{"compound": "Ti3La4O12", "space_group": "No. 148", "method": "r2SCAN with independent particles and HSE06's gap", "Abbe number": 28.2, "polarization anisotropy of the absorption onset [eV]": 0.03, "ε∞ (IPA)": 5.00, "theoretical maximum solar cell efficiency for a film 500 nm thick [%]": 0.0, "absorption coefficient at 589 nm [per μm]": 0.00}
{"compound": "tetragonal perovskite VPbO3", "method": "r2SCAN+U", "r2SCAN+U full-QHA orientation-averaged linear expansion coefficient αL(300 K) [ppm/°C]": 10.8, "fraction of the positive contribution to thermal expansion canceled by modes with negative Grüneisen parameters at 300 K (r2SCAN+U) [%]": 4, "lowest principal coefficient of thermal expansion at 300 K from r2SCAN+U [ppm/°C]": 5.6, "maximum eigenvalue of the thermal expansion tensor at 300 K calculated with r²SCAN+U [ppm/°C]": 19.3}